{"compound": "wurtzite AlN", "space_group": "P63mc", "system": "B on Al's site next to C on N's site, charge -1, Cs symmetry, local vibrational mode: the only one, shared by the defect's B and C", "method": "r²SCAN", "remark": "may lie within the host's longitudinal optical band", "¹²C→¹³C isotope shift of the harmonic frequency for the defect's C atom [cm⁻¹]": -12.8, "isotopic shift Δν in the harmonic approximation (¹⁰B relative to ¹¹B at the B atom of the defect) [cm⁻¹]": 17.2}